Computed values

compound	space group	system	theory	remark	result
cubic Rh	Fm3̄m	free-standing (100) nanofilm (thickness 1.14 nm), 6 atomic planes, ordered array of 6.9 Cl adatoms per nm² on the upper surface, at 300 K, current flow in the [001] direction	PBEsol on rescaled r²SCAN geometries	not checked against measurements; functionals differ widely on its moments	ballistic electrical conductance per unit width with a rigid -0.2 eV shift of the Fermi level 20.9 G₀/nm; ballistic electrical conductance per unit width with a rigid -0.1 eV shift of the Fermi level 20.6 G₀/nm; ballistic electrical conductance per unit width with a rigid +0.1 eV shift of the Fermi level 22.6 G₀/nm; ballistic electrical conductance per unit width with a rigid +0.2 eV shift of the Fermi level 21.8 G₀/nm
RhSi	Pnma	free-standing 1.28 nm thick (001) film, 16 atomic layers, both faces Si-terminated and cut 0.93 Å above the next Rh layer, 300 K, current along [010]	r²SCAN	not checked against measurements	ballistic electrical conductance per unit width with a rigid -0.2 eV shift of the Fermi level 6.32 G₀/nm; ballistic electrical conductance per unit width with a rigid -0.1 eV shift of the Fermi level 7.07 G₀/nm; ballistic electrical conductance per unit width with a rigid +0.1 eV shift of the Fermi level 9.74 G₀/nm; ballistic electrical conductance per unit width with a rigid +0.2 eV shift of the Fermi level 11.4 G₀/nm
trigonal Al₃Pd₂	P3̄m1	free-standing (0001) nanofilm (thickness 0.52 nm), 5 atomic layers thick, terminated on each side by Al 1.02 Å above the next Pd plane before relaxation, current in the [112̄0] direction at 300 K	PBEsol + non-self-consistent spin-orbit coupling on rescaled r²SCAN geometries	not checked against measurements	ballistic conductance divided by width (Gb/W) 4.65 G₀/nm; specific ballistic conductance Gb/A 0.701 ×10¹⁵ S/m²; ballistic conductance per area normalized to the bulk value 1.26; (σ/τ)/(σ/τ)_bulk at equal constant τ 1.26
trigonal Al₃Pt₂	P3̄m1	free-standing (011̄2) nanofilm (thickness 0.42 nm), 6-monolayer film, J ∥ [011̄1̄], 300 K	PBEsol on rescaled r²SCAN geometries	not checked against measurements	ballistic electrical conductance per unit width with a rigid -0.2 eV shift of the Fermi level 2.63 G₀/nm; ballistic electrical conductance per unit width with a rigid -0.1 eV shift of the Fermi level 2.78 G₀/nm; ballistic electrical conductance per unit width with a rigid +0.1 eV shift of the Fermi level 3.00 G₀/nm; ballistic electrical conductance per unit width with a rigid +0.2 eV shift of the Fermi level 2.59 G₀/nm
cubic ScAl₃	Pm3̄m	free-standing (110) nanofilm (thickness 1.3 nm), 9 atomic layers thick, Al-terminated top and bottom, top side covered with 4.2 ordered O adatoms per nm², current in the [11̄0] direction at 300 K	r²SCAN	not checked against measurements	ballistic electrical conductance per unit width with a rigid -0.2 eV shift of the Fermi level 5.26 G₀/nm; ballistic electrical conductance per unit width with a rigid -0.1 eV shift of the Fermi level 5.94 G₀/nm; ballistic electrical conductance per unit width with a rigid +0.1 eV shift of the Fermi level 5.36 G₀/nm; ballistic electrical conductance per unit width with a rigid +0.2 eV shift of the Fermi level 4.82 G₀/nm
trigonal Al₃Cu₂	P3̄m1	free-standing (112̄0) nanofilm (thickness 0.82 nm), 4-monolayer film, J ∥ [0001], 300 K	RPBE on rescaled r²SCAN geometries	not checked against measurements	ballistic electrical conductance per unit width with a rigid -0.2 eV shift of the Fermi level 5.73 G₀/nm; ballistic electrical conductance per unit width with a rigid -0.1 eV shift of the Fermi level 5.25 G₀/nm; ballistic electrical conductance per unit width with a rigid +0.1 eV shift of the Fermi level 6.40 G₀/nm; ballistic electrical conductance per unit width with a rigid +0.2 eV shift of the Fermi level 6.13 G₀/nm
hexagonal Re	P6₃/mmc	free-standing (0001) nanofilm (thickness 0.45 nm), 2-monolayer film, J ∥ [112̄0], 300 K	PBEsol on rescaled r²SCAN geometries	not checked against measurements	ballistic electrical conductance per unit width with a rigid -0.2 eV shift of the Fermi level 7.44 G₀/nm; ballistic electrical conductance per unit width with a rigid -0.1 eV shift of the Fermi level 7.69 G₀/nm; ballistic electrical conductance per unit width with a rigid +0.1 eV shift of the Fermi level 9.09 G₀/nm; ballistic electrical conductance per unit width with a rigid +0.2 eV shift of the Fermi level 8.45 G₀/nm
tetragonal NbAs	I4₁md	free-standing (112) nanofilm (thickness 0.68 nm), [111̄] transport at 300 K, asymmetrically terminated film of 6 atomic planes, Nb-terminated top side decorated with ordered F adatoms at an areal density of 3.2 nm⁻²	PBEsol on rescaled r²SCAN geometries	not checked against measurements; functionals differ widely on its moments	ballistic electrical conductance per unit width with a rigid -0.2 eV shift of the Fermi level 1.52 G₀/nm; ballistic electrical conductance per unit width with a rigid -0.1 eV shift of the Fermi level 2.68 G₀/nm; ballistic electrical conductance per unit width with a rigid +0.1 eV shift of the Fermi level 2.53 G₀/nm; ballistic electrical conductance per unit width with a rigid +0.2 eV shift of the Fermi level 1.93 G₀/nm
Os2Al3	I4/mmm	free-standing 0.67 nm thick (101) film, 11 atomic layers, both faces Al-terminated and cut 0.59 Å above the next Al layer, 300 K, current along [010]	PBEsol + non-self-consistent spin-orbit coupling on rescaled r²SCAN geometries	not checked against measurements	ballistic conductance divided by width (Gb/W) 5.20 G₀/nm; specific ballistic conductance Gb/A 0.604 ×10¹⁵ S/m²; ballistic conductance per area normalized to the bulk value 1.07; (σ/τ)/(σ/τ)_bulk at equal constant τ 0.680
cubic AlPt	P2₁3	free-standing (100) nanofilm (thickness 1.22 nm), 10 atomic layers, Al/Pt termination on both surfaces, each cut 0.92 Å above the next Al/Pt layer, ordered O adlayer on the top surface at 4.2 atoms/nm², T = 300 K, transport along the higher-conductance in-plane <100> direction	PBEsol + non-self-consistent spin-orbit coupling on rescaled r²SCAN geometries	not checked against measurements	ballistic conductance divided by width (Gb/W) 3.66 G₀/nm; specific ballistic conductance Gb/A 0.233 ×10¹⁵ S/m²; ballistic conductance per area normalized to the bulk value 1.18; (σ/τ)/(σ/τ)_bulk at equal constant τ 0.841; fraction of the adsorbate-free film's ballistic conductance along the same lattice direction 0.786
Al3Hf	I4/mmm	free-standing 1.88 nm thick (101) film, D022 structure, 21 atomic layers, both faces Al-terminated and cut 0.90 Å above the next Al layer, 300 K, current along [1-1-1]	PBEsol on rescaled r²SCAN geometries	not checked against measurements; partly reconstructed from the ideal cut	ballistic conductance divided by width (Gb/W) 8.98 G₀/nm; specific ballistic conductance Gb/A 0.370 ×10¹⁵ S/m²; ballistic conductance per area normalized to the bulk value 0.764; (σ/τ)/(σ/τ)_bulk at equal constant τ 0.609
cubic Ag	Fm3̄m	free-standing (111) nanofilm (thickness 1.19 nm), 5 atomic planes, ordered array of 6.9 H adatoms per nm² on the upper surface, at 300 K, current flow in the [12̄1] direction	PBEsol on rescaled r²SCAN geometries	not checked against measurements	ballistic conductance divided by width (Gb/W) 9.46 G₀/nm; specific ballistic conductance Gb/A 0.626 ×10¹⁵ S/m²; ballistic conductance per area normalized to the bulk value 0.707; (σ/τ)/(σ/τ)_bulk at equal constant τ 0.494; fraction of the adsorbate-free film's ballistic conductance along the same lattice direction 0.721
cubic Al₂Au	Fm3̄m	free-standing (110) nanofilm (thickness 0.21 nm), 1 monolayer, 300 K, transport along [001]	RPBE on rescaled r²SCAN geometries	not checked against measurements	ballistic conductance divided by width (Gb/W) 3.74 G₀/nm; specific ballistic conductance Gb/A 1.35 ×10¹⁵ S/m²; ballistic conductance per area normalized to the bulk value 1.85; (σ/τ)/(σ/τ)_bulk at equal constant τ 1.30
tetragonal TaAs	I4₁md	free-standing (001) nanofilm (thickness 1.17 nm), asymmetric slab of 8 atomic layers, ordered F adlayer (8.4 atoms/nm²) on the Ta-terminated top surface, 300 K, transport along the higher-conductivity in-plane <100> direction	r²SCAN	not checked against measurements	ballistic conductance divided by width (Gb/W) 5.91 G₀/nm; specific ballistic conductance Gb/A 0.391 ×10¹⁵ S/m²; ballistic conductance per area normalized to the bulk value 9.57; (σ/τ)/(σ/τ)_bulk at equal constant τ 7.91
orthorhombic IrSi	Pnma	free-standing (101) nanofilm (thickness 1.66 nm), 24 atomic layers thick, terminated on each side by Ir 0.21 Å above the next Si plane before relaxation, current in the [010] direction at 300 K	PBEsol on rescaled r²SCAN geometries	not checked against measurements; functionals differ widely on its moments	ballistic electrical conductance per unit width with a rigid -0.2 eV shift of the Fermi level 11.6 G₀/nm; ballistic electrical conductance per unit width with a rigid -0.1 eV shift of the Fermi level 13.8 G₀/nm; ballistic electrical conductance per unit width with a rigid +0.1 eV shift of the Fermi level 13.4 G₀/nm; ballistic electrical conductance per unit width with a rigid +0.2 eV shift of the Fermi level 13.4 G₀/nm
orthorhombic HfSi₂	Cmcm	free-standing (001) nanofilm (thickness 1.09 nm), 6-monolayer film, J ∥ [11̄0], 300 K	RPBE on rescaled r²SCAN geometries	not checked against measurements	ballistic electrical conductance per unit width with a rigid -0.2 eV shift of the Fermi level 5.12 G₀/nm; ballistic electrical conductance per unit width with a rigid -0.1 eV shift of the Fermi level 4.53 G₀/nm; ballistic electrical conductance per unit width with a rigid +0.1 eV shift of the Fermi level 4.14 G₀/nm; ballistic electrical conductance per unit width with a rigid +0.2 eV shift of the Fermi level 3.55 G₀/nm